Simulation summary

We ran r2SCAN on Mg$_{3}$Y$_{2}$Ba (P4/mmm) and found that its ε′(633 nm) is -3.5 and its imaginary part of the relative permittivity at 633 nm is 12.